ωB97M-V/C-PCM//B3LYP-D4 with no outer waters and a literature proton hydration energy run on dissociation of [Al(C6H6O7)(H2O)3]⁺ into [Al(C6H5O7)(H2O)3] and H⁺ in aqueous solution, ligand, in any protonation state: citrate (remark: the same calculation in ωB97M-V/SMD missed its lab check) finished: pKa (25 °C) = -4.2
PBE0-D3(BJ)/SMD//B3LYP-D4 with no outer waters and a literature proton hydration energy run on loss of H⁺ from [MoF6(OH)]⁻ to give [MoOF6]²⁻ in aqueous solution (remark: the same calculation in ωB97M-V/SMD missed its lab check; the method's mean absolute error on like measurements is 4.1 log units) finished: pKa (25 °C) = -10.0